DFT results

We ran r2SCAN meta-GGA on Hf2TiVO8 (Pmm2) (+1.6% uniaxial strain along [010], other dimensions held) and found that its density of states within about 0.4 eV of the Fermi energy is 0.130 states/eV per atom, its electron spin polarization in an energy window around EF is 99.48 %, its maximum local spin moment is 1.040 μ_B, its strain-induced change in total energy is 3.111 meV per atom and its uniaxial stress (+ tensile, − compressive) is 5.346 GPa.
We ran MACE-MPA-0+D3(BJ) (machine-learned potential) on SrAg2SiO3Se (P1, no. 1) and found that its isotropic shear modulus μ (Hill approximation) is 19.89 GPa, its E_VRH is 53.11 GPa, its VRH Poisson's ratio is 0.335, its polycrystalline longitudinal elastic wave velocity vl is 3.804 km s⁻¹, its isotropic aggregate VS is 1.894 km s⁻¹ and its Debye temperature from elastic wave velocities is 245.3 K.